Computed values

* PdNb2S6 (space group C2/m), Cl substituting for S (site 1 of 3), 5.56% Cl: r2SCAN+D3(BJ) lattice constant a 11.86 Å, lattice constant b 3.288 Å, lattice constant c 9.908 Å, mean distance from the doped site to its 3 nearest neighbours 2.546 Å, change in volume per atom 0.608 %
* intermetallic Ti2Pt2In, slab cut parallel to the (100) plane, approximately 7 Å thick, indexed in the ordered unit cell, with Cu on the outermost Pt sites: HSEsol net moment 0.24 μB per atom
* Y4Sb3 (space group I-43d), Bi substituting for Sb, 1 in 12: OFR2 (remark: doubtful: it includes the strain energy of another functional's geometry) substitution energy 0.61 eV
* intermetallic BaScSn(100) slab (space group P4/nmm), slab thickness = 7.4 Å: GGA-PBEsol density of states within about 0.2 eV of the Fermi level 1.479 states/eV per atom
* intermetallic Pd4NiAl5 (space group P4/mmm): SevenNet-0 (machine-learned potential) elastic constant C44 45.09 GPa, Poisson's ratio (Hill average) 0.432, longitudinal speed of sound in a polycrystal 4.982 km/s, transverse speed of sound in a polycrystal 1.722 km/s, elastic Debye temperature 241.3 K
* MoReS3Te (space group Pmn21), free-standing 2D crystal, 4-layer: rVV10 (remark: doubtful: the differences between the cells may be largely numerical noise or rounding) density of states within about 0.2 eV of the Fermi level 0.647 states/eV per atom
* LaGa2Al4 (space group Cmmm), (100) surface, 6.3 Å film: PET-OMAD-S (machine-learned potential) surface energy 0.79 J/m²
* FePtPdNi5 (space group P4/mmm): GGA-PBEsol density of states within about 0.4 eV of the Fermi level 1.167 states/eV per atom, spin polarisation near the Fermi level -43.20 %, largest spin moment on one atom 2.865 μB
* La2PdAgGe2 (space group P-6m2), (11-20) surface, 4.4 Å film: HSE density of states within about 0.2 eV of the Fermi level 0.740 states/eV per atom
* SnHfGe2O7 (space group C2), neutral F interstitial (F_{i}), supercell size: 33 atoms: r2SCAN+D3(BJ) net spin moment of the cell 1 μB, largest spin moment on one atom 0.227 μB
* TiSn4S5Se5 (space group P3m1), Br-for-Se substitution (Br_{Se}) (site 3 of 5), 1 out of 15: r2SCAN+D3(BJ) (remark: doubtful) net spin moment of the cell 0.479 μB, largest spin moment on one atom 0.070 μB
* ordered Sr0.7Ca0.3 (space group P-1), Y-for-Sr substitution (Y_{Sr}) (site 2 of 4), 1 out of 21: GAM (remark: doubtful: it includes the strain energy of another functional's geometry) substitution energy 0.73 eV
* ordered GaAs0.6Sb0.4(100) slab (space group I-4m2), slab thickness = 4.1 Å: HSE surface energy 0.46 J/m²
* UNCl (space group P4/nmm), La substituting for U, 1 in 8: GGA-PBEsol substitution energy -1.57 eV
* silver tin chloride AgSnCl3 (space group R-3): GGA-PBEsol mean electron mass 0.61 electron masses
* Ge2N2O (space group Cm), Na-for-Ge substitution (Na_{Ge}), 1 out of 12: DD-PBE0 theoretical gap between filled and empty levels 2.281 eV, net spin moment of the cell 3 μB, largest spin moment on one atom 0.710 μB
* ordered Hg0.4Zn0.6Se0.8Te0.2 (space group R3m): MACE-MPA-0+D3(BJ) (machine-learned potential) energy of formation -0.40 eV per atom
* SrCaSSe (space group R3m), neutral Se vacancy, 28-atom cell, from the pure elements: MACE-MPA-0 (machine-learned potential) defect formation energy 4.55 eV
* intermetallic W2Cr, slab cut parallel to the (101) plane, slab thickness ca. 12 Å, Miller indices {310} referred to the underlying cubic lattice: HISS theoretical band gap 0.00 eV
* yttrium iron gallium carbide YFe2Ga2C (space group P4/mmm), neutral Ga on the Fe site (Ga_{Fe}), 24-atom simulation cell, with respect to the elemental phases: GGA-PBEsol defect formation energy 2.61 eV
* Ta5Nb2Co6 (space group R-3m), (10-11) surface, 4.2 Å film: HSE03 work function 4.14 eV
* Hf5TiN6 (space group P-6m2), Zr substituting for Hf (site 3 of 3), 1 in 20: GGA-PBEsol density of states within about 0.4 eV of the Fermi level 0.252 states/eV per atom
* HfNbMn2 (space group P4/mmm), (110) surface, 4.3 Å film: r²SCAN density of states within about 0.2 eV of the Fermi level 1.058 states/eV per atom, spin polarisation near the Fermi level -28.36 %, largest spin moment on one atom 3.066 μB
* palladium telluride Pd3Te2 (space group R32), (0001) facet, slab thickness = 5.3 Å: SG4 work function 4.48 eV
* scandium oxide Sc6O5 (space group C2/m): GGA-PBEsol energy of formation -2.80 eV per atom
* BaCdOPo (space group P63mc), neutral vacancy on the O sublattice (V_{O}), 32-atom simulation cell, with respect to the elemental phases: r²SCAN defect formation energy 3.64 eV
* InSbSSe2 (space group P3m1), sheet, 2 layers: revTPSS (remark: doubtful) electron affinity 4.43 eV
* lithium tantalum oxide LiTaO2 (space group P63/mmc): GGA-PBEsol elastic constant C13 48.84 GPa, elastic constant C33 257.7 GPa, elastic constant C44 65.61 GPa, Poisson's ratio (Hill average) 0.227, longitudinal speed of sound in a polycrystal 5.811 km/s, transverse speed of sound in a polycrystal 3.453 km/s
* titanium sulfide TiS (space group P63/mmc), Ag-for-Ti substitution (Ag_{Ti}), 1 out of 18: r2SCAN+SOC substitution energy 3.16 eV
* magnesium tin selenide Mg4SnSe5 (space group Imm2): GGA-PBEsol energy of formation -0.97 eV per atom
* TiVO4, (110) film, about 14 Å thick ({112} on the underlying tetragonal axes): r²SCAN theoretical band gap 0.21 eV
* Cs2AgBiI2Br4 (space group I4/mmm): r²SCAN volume 39.2 Å³ per atom